DFT-LDA run on cubic potassium sodium iridium hydride K2NaIrH6 (No. 225), +1.6% equibiaxial strain in (110), other strain components zero finished: E(ε) − E(0) = 1.409 meV atom⁻¹, average in-plane normal stress (+ tensile, − compressive) = 1.321 GPa
GFN1-xTB (tight binding) run on zinc-blende SiGe, +3.6% [001] uniaxial strain finished: E(ε) − E(0) = 7.335 meV atom⁻¹, tension-positive uniaxial stress = 2.907 GPa
GFN1-xTB (tight binding) run on cubic beryllium telluride (No. 216), -1.5% [110] uniaxial strain finished: E(ε) − E(0) = 2.306 meV atom⁻¹, tension-positive uniaxial stress = -2.329 GPa
PET-OMAD-S (machine-learned potential) run on tetragonal magnesium cobalt germanide MgCoGe (No. 129), -0.75% isotropic strain within the (001) plane finished: E(ε) − E(0) = 0.941 meV atom⁻¹, average in-plane normal stress (+ tensile, − compressive) = -1.347 GPa
optB88-vdW run on monoclinic copper cadmium aluminum sulfide CuCdAlS3 (No. 8), -1% isotropic strain within the (001) plane finished: E(ε) − E(0) = 0.989 meV atom⁻¹, average in-plane normal stress (+ tensile, − compressive) = -0.858 GPa
PET-OMAD-S+D3(BJ) (machine-learned potential) run on rhombohedral Ga4AlAs3Sb2 (No. 160), +2.4% equibiaxial strain in (10-10), other strain components zero finished: E(ε) − E(0) = 12.30 meV atom⁻¹, average in-plane normal stress (+ tensile, − compressive) = 3.212 GPa
DFT (PBEsol) run on rhombohedral InBPSb (No. 160), uniaxially strained by -1.5% along [0001], zero transverse strain finished: E(ε) − E(0) = 3.075 meV atom⁻¹, tension-positive uniaxial stress = -2.879 GPa
r2SCAN meta-GGA run on monoclinic Cu4Hg2SiGeS8 (No. 6), +1% [100] uniaxial strain finished: E(ε) − E(0) = 0.731 meV atom⁻¹, tension-positive uniaxial stress = 1.202 GPa
optB88-vdW run on 4H-SnS2 (P63mc), +0.75% shear strain between [1-100] and [11-20] finished: E(ε) − E(0) = 0.177 meV atom⁻¹, shear stress τ = 0.322 GPa
GFN1-xTB (tight binding) run on wurtzite boron arsenide (No. 186), -3% [0001] uniaxial strain finished: E(ε) − E(0) = 15.64 meV atom⁻¹, tension-positive uniaxial stress = -13.12 GPa
HSE06 hybrid DFT run on LaAuSn (P63mc), +1% biaxial strain in the (0001) plane finished: E(ε) − E(0) = 2.349 meV atom⁻¹, average in-plane normal stress (+ tensile, − compressive) = 1.478 GPa
MACE-MPA-0 (machine-learned potential) run on cubic Pt-Al compound Pt3Al (No. 221), -0.75% [111] uniaxial strain finished: E(ε) − E(0) = 0.801 meV atom⁻¹, tension-positive uniaxial stress = -2.271 GPa